Calculated properties

aqueous cleavage of the Si-Si bond of SiH3-SiH3 (a cluster model of silicon) by F⁻, plus 6 explicit H2O, etchant conc. 1 M, proceeding associatively by r²SCAN-D4/SMD//B3LYP-D4 (remark: this method missed its lab check; in ωB97M-V/SMD it lies below a neighboring minimum, so is no barrier from that side) -> ΔG(TS4) vs. separated reactants (H transfer, 25 °C) 77.0 kJ/mol
Si0.5Ge0.5(100), with OH on each dimer's Si and H on its Ge, on alternate sides of the row, Zr atom (in C11H24N3Zr; bonded to 3 N and 5 C, and to O of the surface) of reacted ZrCp(NMe2)3 (turned into C11H24N3Zr (with H from the slab, on O)), coverage 0.82 per nm² by r²SCAN ΔSCF on r²SCAN+rVV10 geometries (remark: its lab check passed, but had no case like this; one random arrangement of the alloy; its calibration, in a metal, may not carry over; other products may be lower; less sure, as electrons probably drifted into a level that the hole pulls down; less sure for a transition metal in a compound) -> Zr 3d5/2 core ionization energy (relative to the vacuum level of the surface with no adsorbate, calibrated using one experimental peak) 185.18 eV
ZrSiO4 (I4_1/amd), lanthanum-for-zirconium substitution neighboring an oxygen vacancy defect, charge 0, spin 1/2, about Cs symmetry, nucleus: O with 1 Si at 1.63 Å and 2 Zr at 2.13 to 2.34 Å, 3.3 Å from the atom with the most spin, mean of 2 alike by r²SCAN on HSE06 geometries (remark: this charge is never the stable one; in a test radical the isotropic part was over 25% off the all-electron value) -> a_iso(¹⁷O) -5.06 MHz, anisotropic ¹⁷O hyperfine coupling constant b (A∥ = a + 2b) -2.02 MHz
the reaction Pt(acac)2(g) + 2 BH3(g) → Pt(s) + 2 BH2OC(CH3)(CHC(CH3)(O))(g) + H2(g), acac: acetylacetonate by CCSD(T) with measured sublimation enthalpies -> ΔrH(298 K) -5.11 eV
Ni_3 on hydroxylated monoclinic HfO2(-111), terminal OH density 2.3 nm⁻², bridging OH density 2.3 nm⁻² by r²SCAN+rVV10 (remark: this method missed its lab check; reactions weren't searched for, so a lower one may exist) -> energy of a surface-bond-breaking form relative to the ground-state intact form -0.73 eV
single Cl atom on freestanding 1L h-BN with one V_N defect, relaxed defect with distinct sides, one designated upper by transition-state theory on r²SCAN+rVV10 (remark: not checked against measurements; the atom probably desorbs more easily than it passes; assumes that the spin changes freely; rough, by a factor of ten or more; no tunnelling) -> base-10 log of the rate constant for penetrating the sheet in s⁻¹, from the site reached on landing from above, at 25 °C -76.4, log10 of the prefactor for crossing the barrier through the sheet in s⁻¹ (from where it lands from above, 25 °C) 11.9, base-10 log of the rate constant for penetrating the sheet in s⁻¹, from the site reached on landing from above, at 400 °C -27.1, log10 of the prefactor for crossing the barrier through the sheet in s⁻¹ (from where it lands from above, 400 °C) 11.9
RuSi (Pm-3m), Co migration by the vacancy mechanism, on Si's site, paired with a vacancy of Si by optB86b-vdW on r²SCAN geometries (remark: not checked against measurements; a structure wasn't relaxed in its final electronic state; activation energies built on it missed their lab check) -> activation energy for migration in three dimensions 3.03 eV, peak energy of the highest impurity–vacancy exchange step, measured from the most strongly bound impurity–vacancy pair 3.03 eV
amorphous multicomponent oxide with In, Ga and Zn cations in a mole ratio of 10:1:1, O atom (bonded to 3 In and 1 Zn; 2.66 Å from the defect) at interstitial H (charge -1; as a hydroxyl; nearest metals In at 2.4 Å, In at 2.7 Å, In at 2.8 Å, Ga at 2.9 Å and In at 3.4 Å) by DFT (r2SCAN) (remark: not checked against measurements; a learned potential made the glass; the structure isn't a minimum in HSE06; it may ionize in a larger cell; metals trap two of the electrons, and in HSE06 such forms are almost never as stable as charge +1; includes a lasting rearrangement of the glass; without the cell's charged background, about 0.2 eV higher per unit of positive charge; with the core hole its sign may differ) -> initial-state chemical shift of the O 1s binding energy from its mean in the defect-free film -0.44 eV, O 1s BE shift (initial state only, same atom, defective minus pristine) -0.42 eV
Ge(111) whose top-layer Ge atoms each carry one H, etch step (*Ge)GeI3 → *GeI + GeI2(g) (GeI2 leaving; once the site has reacted with 2 HI), cell area 1.25 nm² by transition-state theory on HSE06-D3(BJ)//r²SCAN+rVV10 with a ωB97M-V cluster correction (remark: r2SCAN+rVV10 missed its lab check on barriers; the products lie above the transition state; the saddle may be that of another motion) -> log10 of the rate coefficient for barrier crossing in s⁻¹ at 25 °C 2.2, log10 of the rate coefficient for barrier crossing in s⁻¹ at 250 °C 6.8, log10 of the rate coefficient for barrier crossing in s⁻¹ at 600 °C 9.2
amorphous multicomponent oxide with In, Ga and Zn cations in a mole ratio of 1:2:1, O atom (bonded to 2 In and 1 Ga; 2.97 Å from the defect) at interstitial H (charge -1; as a hydroxyl; nearest metals Ga at 2.4 Å, Ga at 2.5 Å, In at 3.1 Å, Ga at 3.3 Å and Ga at 3.3 Å) by DFT (r2SCAN) (remark: not checked against measurements; a learned potential made the glass; metals trap two of the electrons, and in HSE06 such forms are almost never as stable as charge +1; includes a lasting rearrangement of the glass; without the cell's charged background, about 0.2 eV higher per unit of positive charge; with the core hole its sign may differ) -> initial-state chemical shift of the O 1s binding energy from its mean in the defect-free film 0.00 eV, O 1s BE shift (initial state only, same atom, defective minus pristine) 0.17 eV
[Ce(C2HO4)(H2O)8]³⁺ complex in water, capped square antiprismatic, singlet, ligand bound by 1 carboxyl O, protonated at carboxyl O; ligand, in any protonation state: oxalate by ωB97M-V/SMD//B3LYP-D4 with no outer waters -> HOMO energy -10.806 eV, lowest virtual orbital energy εL (possibly a diffuse state) -3.208 eV, implicit solvation energy -1890.9 kJ/mol, molecular dipole moment referenced to the center of mass 22.62 D
gaseous Zr(allyl)Cl3, name: (allyl)trichlorozirconium by G0W0@ωB97X-D3(BJ)//ωB97X-D3(BJ) (remark: not checked against measurements) -> vertical ionization energy from occupied level 13 (counted from the HOMO, degenerate levels as one) 24.1 eV, vertical ionization energy from occupied level 14 (counted from the HOMO, degenerate levels as one) 24.4 eV, vertical ionization energy from occupied level 15 (counted from the HOMO, degenerate levels as one) 26.3 eV, vertical ionization energy from occupied level 16 (counted from the HOMO, degenerate levels as one) 38.1 eV
restructured form of amorphous Al2O3 with F, recoil ejection of F from the surface, outermost F coordinated to 1 Al of the surface, one run after a 8.471 eV kick straight out along the normal, lateral cell area 1.11 nm², 0 K by r²SCAN molecular dynamics (remark: a learned potential made the glass) -> height gained by the fluorine atom after 6 fs 0.54 Å, height gained by the fluorine atom after 12.91 fs 1.07 Å, height gained by the fluorine atom after 19.71 fs 1.50 Å, height gained by the fluorine atom after 29.48 fs 2.02 Å, height gained by the fluorine atom after 41.2 fs 2.53 Å, height gained by the fluorine atom after 54.76 fs 3.02 Å
amorphous In-Ga-O with In:Ga = 1:2, Ga atom (bonded to 5 O; 3.41 Å from the defect) at an O vacancy with two H 3.5 and 4.1 Å away (charge 0; as two H on metals; the missing O was bonded to 1 In and 2 Ga; the metals nearest to the vacant site are Ga at 2.0 Å, In at 2.0 Å, Ga at 2.3 Å, In at 3.0 Å and In at 3.5 Å) by DFT (r2SCAN) (remark: such values missed their lab check; a learned potential made the glass) -> ⁷¹Ga C_Q -15.0 MHz, quadrupolar asymmetry parameter ηQ 0.49
B-doped silica glass with B/Si = 4/15 (simulated as Si30B8O72), reaction B-O + H2 → B-H + H-O of one molecule with one B-O bond, attack at the B of one BO3 unit, 1.38 Å bond picked for low final-state energy, leaving O shared by 2 B with a bridging angle of 130° by PBE0-D3(BJ) on r²SCAN+rVV10 geometries (remark: not checked against measurements; the glass is a bond-switching model) -> reactant complex energy with respect to the isolated molecule and the empty glass -0.12 eV
amorphous In2O3, In atom (bonded to 5 O; 3.95 Å from the defect) at an O vacancy with one H 3.8 Å away (charge -1; as H on metal; the missing O was bonded to 3 In; the metals nearest to the vacant site are In at 1.8 Å, In at 1.9 Å, In at 2.2 Å, In at 3.5 Å and In at 3.5 Å) by HSE06 on r²SCAN geometries (remark: such values missed their lab check, which had only other elements; a learned potential made the glass; it may ionize in a larger cell; metals trap two of the electrons, and in HSE06 such forms are almost never as stable as charge +1) -> C_Q(¹¹⁵In) 237 MHz